Calculated properties

K3Sc2Sb3 (#12)
functional: HSE06
calculated Eg: 1.2 eV

K4Au3F13 (#12)
functional: r2SCAN
calculated Eg: 1.8 eV

LiSiBO4 (#82), start: r²SCAN
functional: GW (G₀W₀@r2SCAN)
calculated Eg: 10.3 eV

rubidium dibromoiodide (RbIBr2) (#205)
functional: r2SCAN+rVV10
calculated Eg: 2.4 eV

Tl2PtCl6 (Fm-3m)
functional: DD-r2SCANH with spin-orbit coupling
calculated Eg: 3.3 eV

KAlTe2 (#15)
functional: HSEsol
calculated Eg: 2.8 eV

thallium tungstate (Tl2WO4) (#164)
functional: HSE06
calculated Eg: 4.2 eV

BaSrAgSb (#216)
functional: HSE06
calculated Eg: 0.4 eV

TiPdSn (#189)
functional: r2SCAN
calculated Eg: 0.0 eV

lutetium chloride (LuCl3) (#148)
functional: DD-r2SCANH with spin-orbit coupling
calculated Eg: 8.3 eV

K3AuO2 (#72)
functional: HSE06
calculated Eg: 3.6 eV

LiMgMn3O12 (#146), without spin polarization
functional: PBE
calculated Eg: 1.8 eV